Computed values

Formula & System & Method & Remark & Result \\
\hline
the fourth intermediate in the aqueous cleavage of the Si-O bond of SiF3-OTi(OH)3 (a cluster model of a silicate of Ti) by HF & 3 further explicit waters, etchant at 1 mol/L, associative path; at this point: adduct & ωB97M-V/SMD//B3LYP-D4 & - & Si(central)–O(leaving) Wiberg index 0.42; net atomic charge of the silicon centre from intrinsic atomic orbitals 1.97 e; leaving O atom charge (IAO) -0.79 e \\
second transition state in the aqueous cleavage of the Si-O bond of Si(OH)F2-OH by water (helped by H3PO4) & 3 further explicit waters, etchant at 1 mol/L, associative path; at this point: H transfer & ωB97M-V/SMD//B3LYP-D4 & - & Si(central)–O(leaving) Wiberg index 0.68; net atomic charge of the silicon centre from intrinsic atomic orbitals 1.98 e; leaving O atom charge (IAO) -0.88 e \\
first transition state in the aqueous cleavage of the Si-O bond of SiF3-OAl(OH)3⁻ (a cluster model of a silicate of Al) by OH⁻ & 3 further explicit waters, etchant at 1 mol/L, associative path; at this point: Si-O forms & ωB97M-V/SMD//B3LYP-D4 & continuum solvation is poor at so high a charge & Si(central)–O(leaving) Wiberg index 0.94; net atomic charge of the silicon centre from intrinsic atomic orbitals 2.00 e; leaving O atom charge (IAO) -1.06 e; Si-O Wiberg bond order (forming bond) 0.24 \\
second intermediate in the aqueous cleavage of the Si-O bond of Si(OH)3-OH by HF2⁻ & 6 further explicit waters, etchant at 1 mol/L, associative path; at this point: adduct & ωB97M-V/SMD//B3LYP-D4 & - & Si(central)–O(leaving) Wiberg index 0.41; net atomic charge of the silicon centre from intrinsic atomic orbitals 1.92 e; leaving O atom charge (IAO) -0.72 e; bond order (Wiberg) of the new Si–F linkage 0.51 \\